compound, symmetry, method, bulk elastic modulus [GPa]
W-Pd-Ni compound WPdNi, #63, PET-OMat-S (machine-learned potential), 237
Cd5SSeTe3, R3m, PET-MAD-S 1.6 (machine-learned potential), 42
Y2SiGeO7, #11, GGA-PBEsol, 105
Ir2Si3, P-3m1, GGA-PBEsol, 223
Ta-Mo compound Ta2Mo5, #139, GGA-PBEsol, 260
Sr-Zr-Pt compound SrZr2Pt2, #139, GGA-PBEsol, 108
ordered In0.25Ga0.75Sb, #215, PET-OMat-S+D3(BJ) (machine-learned potential), 47
RhCsKRbH6, #156, GGA-PBEsol, 11
InAlCdSeTe3, #1, PET-OMat-S+D3(BJ) (machine-learned potential), 29
InCdPSe, #160, PET-OMAD-S (machine-learned potential), 57
BeGePAs, I212121, GGA-PBEsol, 82
SnGeSi4, Imm2, PET-OMat-S (machine-learned potential), 70
Tl3Bi3Se2STe3, #8, PET-OMat-S (machine-learned potential), 28
SrWF6, P312, PET-OMat-S (machine-learned potential), 27
HgZn5S3Te3, P3m1, GGA-PBEsol, 56
Sc-Ti-Zn compound Sc2TiZn, #123, GGA-PBEsol, 80
cadmium arsenide (CdAs2), #33, r²SCAN, 50
YSbO4, #14, MACE-MPA-0 (machine-learned potential), 149
strontium gallium phosphide (SrGa2P2), #166, PET-OMat-S (machine-learned potential), 61
potassium scandium indium oxide (K2ScInO4), #10, GGA-PBEsol, 100
Co-Rh compound Co3Rh, #221, PET-OMat-S (machine-learned potential), 119
aluminum tin selenide (AlSnSe2), #140, GGA-PBEsol, 39
ZnCaSrTeO6, #8, HSE, 139
Ta-Al-W compound TaAlW2, #225, GGA-PBEsol, 232